| Formula | Space group | Theory | Remark | Hole effective mass m<sub>h</sub>* harmonically averaged over directions [m0] |
|---|---|---|---|---|
| GeHf<sub>2</sub>O<sub>8</sub>Si | #115 | mBJ | - | 3.123 |
| NaIBr2 | R-3m | PBEsol+D3 | doubtful: it relaxed to a cell whose proportions differ from the given one's by over 8% | 1.154 |